Simulation summary

BN (#216), phosphorus at an interstitial site, 1×10²⁰ cm⁻³ of defects in the +1 charge state, neglecting phonon-carrier scattering | PBEsol (partly with r2SCAN force constants) + T-matrix and Boltzmann transport (remark: the same calculation in r2SCAN missed its lab check on dopants that give free carriers; the defect's scattering is probably a little low) | mean phonon-defect scattering rate (3 THz) 6.7 ns⁻¹ | mean phonon-defect scattering rate (4 THz) 40 ns⁻¹ | mean phonon-defect scattering rate (6 THz) 390 ns⁻¹ | mean phonon-defect scattering rate (8 THz) 140 ns⁻¹ | mean phonon-defect scattering rate (12 THz) 230 ns⁻¹ | mean phonon-defect scattering rate (16 THz) 210 ns⁻¹
3C-SiC, silicon-site tin, neutral, defect concentration 1 × 10²⁰ cm⁻³ | HSE06 (partly with r2SCAN force constants) + T-matrix and Boltzmann transport (remark: the same calculation in r2SCAN missed its lab check; from a small supercell, whose images affect the defect strongly) | mean phonon-defect scattering rate (2 THz) 1.0 ns⁻¹ | mean phonon-defect scattering rate (3 THz) 11 ns⁻¹ | mean phonon-defect scattering rate (4 THz) 140 ns⁻¹ | mean phonon-defect scattering rate (6 THz) 170 ns⁻¹ | mean phonon-defect scattering rate (8 THz) 72 ns⁻¹ | mean phonon-defect scattering rate (12 THz) 62 ns⁻¹
alpha-Ga2O3 (R-3c), C on O's site, charge +4, C relaxed off the site, like an interstitial beside a vacancy, no free-carrier scattering, 1e20 defects/cm³ | HSE06 (partly with r2SCAN force constants) + T-matrix and Boltzmann transport (remark: the same calculation in r2SCAN missed its lab check on dopants that give free carriers; the defect's scattering is probably a little low) | mean phonon-defect scattering rate (1.5 THz) 50 ns⁻¹ | mean phonon-defect scattering rate (2 THz) 240 ns⁻¹ | mean phonon-defect scattering rate (3 THz) 380 ns⁻¹ | mean phonon-defect scattering rate (4 THz) 260 ns⁻¹ | mean phonon-defect scattering rate (6 THz) 250 ns⁻¹ | mean phonon-defect scattering rate (8 THz) 280 ns⁻¹
zincblende GaAs (#216), arsenic-site sulfur, 1×10²⁰ cm⁻³ of defects in the +1 charge state, neglecting phonon-carrier scattering | PBEsol (partly with r2SCAN force constants) + T-matrix and Boltzmann transport (remark: the same calculation in r2SCAN missed its lab check on dopants that give free carriers; the defect's scattering is probably a little low) | mean phonon-defect scattering rate (0.5 THz) 0.0070 ns⁻¹ | mean phonon-defect scattering rate (1 THz) 0.13 ns⁻¹ | mean phonon-defect scattering rate (1.5 THz) 1.3 ns⁻¹ | mean phonon-defect scattering rate (2 THz) 9.3 ns⁻¹ | mean phonon-defect scattering rate (3 THz) 11 ns⁻¹ | mean phonon-defect scattering rate (4 THz) 7.7 ns⁻¹
wurtzite AlN, aluminum-site yttrium, neutral, defect concentration 1 × 10²⁰ cm⁻³ | HSE06 (partly with r2SCAN force constants) + T-matrix and Boltzmann transport (remark: the same calculation in r2SCAN missed its lab check) | mean phonon-defect scattering rate (2 THz) 2.6 ns⁻¹ | mean phonon-defect scattering rate (3 THz) 50 ns⁻¹ | mean phonon-defect scattering rate (4 THz) 480 ns⁻¹ | mean phonon-defect scattering rate (6 THz) 100 ns⁻¹ | mean phonon-defect scattering rate (8 THz) 93 ns⁻¹ | mean phonon-defect scattering rate (12 THz) 70 ns⁻¹
alpha-Al2O3, aluminum-site gallium, neutral, defect concentration 1 × 10²⁰ cm⁻³ | PBEsol (partly with r2SCAN force constants) + T-matrix and Boltzmann transport (remark: the same calculation in r2SCAN missed its lab check) | mean phonon-defect scattering rate (2 THz) 0.27 ns⁻¹ | mean phonon-defect scattering rate (3 THz) 2.0 ns⁻¹ | mean phonon-defect scattering rate (4 THz) 12 ns⁻¹ | mean phonon-defect scattering rate (6 THz) 170 ns⁻¹ | mean phonon-defect scattering rate (8 THz) 78 ns⁻¹ | mean phonon-defect scattering rate (12 THz) 45 ns⁻¹
C (Fd-3m), vacancy on C's site, charge +2, no free-carrier scattering, 1e20 defects/cm³ | HSE06 (partly with r2SCAN force constants) + T-matrix and Boltzmann transport (remark: the same calculation in r2SCAN missed its lab check on dopants that give free carriers; from a small supercell, whose images affect the defect strongly; a lower structure may have been missed; this charge state may not be the stable one) | mean phonon-defect scattering rate (4 THz) 0.66 ns⁻¹ | mean phonon-defect scattering rate (6 THz) 3.7 ns⁻¹ | mean phonon-defect scattering rate (8 THz) 14 ns⁻¹ | mean phonon-defect scattering rate (12 THz) 120 ns⁻¹ | mean phonon-defect scattering rate (16 THz) 230 ns⁻¹ | mean phonon-defect scattering rate (24 THz) 140 ns⁻¹
diamond cubic Si (#227), substitutional bromine, 1×10²⁰ cm⁻³ of defects in the +1 charge state, neglecting phonon-carrier scattering | HSE06 (partly with r2SCAN force constants) + T-matrix and Boltzmann transport (remark: the same calculation in r2SCAN missed its lab check on dopants that give free carriers; rough, as its electronic state depends on the k-points) | mean phonon-defect scattering rate (1 THz) 0.64 ns⁻¹ | mean phonon-defect scattering rate (1.5 THz) 5.3 ns⁻¹ | mean phonon-defect scattering rate (2 THz) 310 ns⁻¹ | mean phonon-defect scattering rate (3 THz) 90 ns⁻¹ | mean phonon-defect scattering rate (4 THz) 170 ns⁻¹ | mean phonon-defect scattering rate (6 THz) 120 ns⁻¹